Formula; Case; Method; Remark; Initial-state contribution to the In 1s binding energy shift from the average over In atoms in the defect-free film [eV]; Initial-state indium 1s core-electron binding energy minus that of the same atom without the defect [eV]
In-Zn-O in the amorphous phase (In:Zn at. ratio 2:1); "In atom (bonded to 6 O; 2.87 Å from the defect) at interstitial H (charge -1; as a hydroxyl; nearest metals Zn at 2.4 Å, Zn at 2.7 Å, Zn at 2.7 Å, In at 2.8 Å and In at 2.9 Å)"; r²SCAN; "not checked against measurements; a learned potential made the glass; it may ionize in a larger cell; metals trap two of the electrons, and in HSE06 such forms are almost never as stable as charge +1; includes a lasting rearrangement of the glass; without the cell's charged background, about 0.2 eV higher per unit of positive charge; with the core hole its sign may differ"; -0.21; -0.13
amorphous InGaZnO_x (In/Ga/Zn molar ratio 10/1/1); "In atom (bonded to 6 O; 3.86 Å from the defect) at interstitial H (charge +1; as a hydroxyl; nearest metals Zn at 2.5 Å, In at 2.8 Å, In at 2.9 Å, In at 2.9 Å and In at 3.0 Å)"; r²SCAN; "not checked against measurements; a learned potential made the glass; without the cell's charged background, about 0.2 eV higher per unit of positive charge; with the core hole its sign may differ"; -0.25; 0.04